Computed values

Calculations on a neutral oxygen interstitial in InGaNAs [Cm] (supercell of 32 atoms) with DFT (r2SCAN) yield a largest displacement of a host atom of 0.923 Å.
Calculations on a neutral boron interstitial in Cu8Sb [I4/mmm] (supercell of 27 atoms) with DFT (r2SCAN) yield a largest displacement of a host atom of 0.147 Å.
Calculations on a neutral selenium vacancy defect (7-fold site) in Na6CoSe4 [P63mc] (supercell of 44 atoms) with DFT (r2SCAN) yield a largest displacement of a host atom of 0.326 Å.
Calculations on a neutral tin self-interstitial in ordered Sn0.6Ge0.4 [I-4m2] (supercell of 30 atoms) with DFT (r2SCAN) yield a largest displacement of a host atom of 1.734 Å.
With DFT (r2SCAN), we obtain for a neutral Tl interstitial in Cs2TlTiCl6 [R-3] (30-atom cell) a largest displacement of a host atom of 1.462 Å.
Calculations on a neutral hydrogen interstitial in CoPtNi6 [P-6m2] (supercell of 24 atoms) with DFT (r2SCAN) yield a largest displacement of a host atom of 0.042 Å.
Calculations on a neutral technetium self-interstitial in Rb2TcF6 [P-3m1] (supercell of 27 atoms) with DFT (PBEsol) yield a largest displacement of a host atom of 1.118 Å.
Calculations on a neutral Sc vacancy (13-fold site) in Sc8AgGa2 [C2/m] (33-atom cell) with DFT (PBEsol) yield a largest displacement of a host atom of 2.804 Å.